DFT results

| formula | space group | case | theory | slab thickness between the outermost non-H nuclei [Å] | smallest separation between two non-hydrogen atoms [Å] |
|---|---|---|---|---|---|
| R8 germanium | - | (11-20) surface, 17.3 Å film, hydrogen-capped | DFT (PBEsol) | 16.70 | 2.408 |
| ordered Sn0.25Si0.25Ge0.5 | No. 156 | (11-20) surface, 6.2 Å film, hydrogen-capped | DFT (PBEsol) | 4.193 | 2.400 |
| ordered Sn0.25Ge0.75 | No. 160 | (11-20) surface, 10.6 Å film, hydrogen-capped | DFT (PBE) | 8.641 | 2.477 |
| C | Fd-3m | (111) surface, 18.5 Å film, hydrogen-capped | DFT (PBEsol) | 16.90 | 1.531 |
| GeSi5 | Imm2 | (100) surface, 5.8 Å film, hydrogen-capped | DFT (PBEsol) | 3.874 | 2.344 |
| SnGe5 | Imm2 | (010) surface, 6.2 Å film, hydrogen-capped | DFT (PBEsol) | 4.197 | 2.437 |
| alpha-elemental tin | - | (111) surface, 18.8 Å film, hydrogen-capped | DFT (PBEsol) | 15.91 | 2.813 |
| Si5C | No. 119 | (100) surface, 7.1 Å film, hydrogen-capped | DFT (r2SCAN) | 5.605 | 1.904 |
| 4H-carborundum | - | (10-10) surface, 8.0 Å film, hydrogen-capped | DFT (PBEsol) | 7.096 | 1.878 |
| ordered Sn0.25Si0.75 | No. 12 | (110) surface, 7.7 Å film, hydrogen-capped | DFT (r2SCAN) | 7.190 | 2.352 |
| zinc blende Si0.5Ge0.5 | - | (110) surface, 13.8 Å film, hydrogen-capped | DFT (PBEsol) | 11.70 | 2.382 |
| Si3GeSn2 | No. 119 | (100) surface, 8.3 Å film, hydrogen-capped | DFT (PBEsol) | 6.262 | 2.399 |